Computed values

At the GGA-PBEsol level, the VW(2 1 1) surface (space group Fd-3m) shows a work function of 4.17 eV. At the r²SCAN level, the Hf2N(10-14) surface (space group R-3m) shows a work function of 3.48 eV. At the r²SCAN level, the AcRhSi3(1 0 1) surface (space group C2/m) shows a work function of 3.81 eV. At the r²SCAN level, the Nb2RePtB5(10-17) surface (space group P-3m1) shows a work function of 4.63 eV. At the r²SCAN level, the Na5Ta12N20(2 0 1) surface (space group C2/m) shows a work function of 2.86 eV. According to r²SCAN, the Y2ZrN3(01-12) surface (space group P-3m1) has a work function of 1.74 eV. According to r²SCAN, the Pt8Pb(1 0 1) surface (space group I4/mmm) has a work function of 4.83 eV. According to r2SCAN+rVV10, the (001) surface of Ba2Th2ScSb3S2 (space group I4/mmm) has a work function of 1.56 eV. According to r²SCAN, the MgCo3B2(21-31) surface (space group P6/mmm) (ISPIN = 1) has a work function of 4.50 eV. At the r²SCAN level, the ScCuAl2(1 1 0) surface (space group Fm-3m) shows a work function of 3.35 eV. According to r²SCAN, the La3Al2O7(1 0 2) surface (space group I4/mmm) has a work function of 2.49 eV. At the DFT-LDA level, the Ir3Sn7(2 1 1) surface (space group Im-3m) shows a work function of 4.46 eV. According to r²SCAN, the (112) surface of FeCoB (space group P4/mbm) has a work function of 4.24 eV. At the r²SCAN level, the Ta10Ni2Rh3(0 0 1) surface (space group Pnnm) (ISPIN = 1) shows a work function of 4.02 eV. According to r²SCAN, the BaPtAs(11-20) surface (space group P-6m2) has a work function of 3.25 eV. At the r²SCAN level, the (110) surface of Cr2Be3Si (space group P4332) shows a work function of 4.85 eV. According to r²SCAN, the ZrTe(0 0 1) surface (space group P4/nmm) has a work function of 3.66 eV. At the r²SCAN level, the Hf2Ti5Al13(1 1 5) surface (space group P4/mmm) shows a work function of 4.39 eV. According to r²SCAN, the (010) surface of Nb3Ni2Si (space group Cmcm) (no spin) has a work function of 4.55 eV. At the r2SCAN+rVV10 level, the CsIn2GaTh3Te3(0 0 1) surface (space group C2/m) shows a work function of 1.09 eV. At the r²SCAN level, the TcBe3(10-10) surface (space group P63/mmc) shows a work function of 5.14 eV. According to r²SCAN, the TiNiZn2(2 1 0) surface (space group F-43m) (ISPIN = 1) has a work function of 4.30 eV. According to r2SCAN+rVV10, the BaLa3Ga4(0 0 1) surface (space group Pmmn) has a work function of 2.13 eV. According to r²SCAN, the Ni2Ga2Ge(10-10) surface (space group P-3m1) (ISPIN = 1) has a work function of 4.46 eV. At the r2SCAN+rVV10 level, the (100) surface of HfBi2 (space group Pnnm) shows a work function of 4.26 eV. According to r²SCAN, the Ni2In-type Zr2Al(10-13) surface has a work function of 3.61 eV. According to r²SCAN, the TmAl2Ge2(10-13) surface (space group P63/mmc) has a work function of 4.16 eV. According to r²SCAN, the (001) surface of Pd2RhTe3 (space group Pnma) has a work function of 4.82 eV. At the r²SCAN level, the TaWPt2(2 2 1) surface (space group P4/mmm) shows a work function of 4.87 eV. According to r²SCAN, the Nb3Se2S4(1 0 0) surface (space group P42/n) has a work function of 5.16 eV. According to r2SCAN+rVV10, the MoB4(01-13) surface (space group P-3m1) has a work function of 5.78 eV. At the r²SCAN level, the AlHf3N2(10-12) surface (space group P63/mmc) shows a work function of 3.52 eV.